## CuTeSeBr [P21/c]
an optimally tuned hybrid (PBE-based, with a spin-orbit correction) results
offset of the lowest direct gap above the band gap, calculated with the optimally tuned hybrid: 0.06 eV